- Ti3NiB2 [Pmmm]: DFT-PBE atomic volume 11.7 Å³ per atom